Simulation summary

Q: What does PBEsol ΔSCF on r2SCAN geometries give for a substitutional Sc impurity at the Si site next to a substitutional P impurity at the C site in 4H-SiC (4H polytype, charge 0, on the C site with 4 Si at 1.89 Å and the Si site with 4 C at 1.88 to 1.89 Å, atom: P with 3 Si at 2.14 Å and 1 Sc at 2.43 Å, part of the defect) (remark: such values missed their lab check, which had only other elements)?
A: The P 2p core-level shift with respect to P_Si in the +1 charge state is -3.76 eV.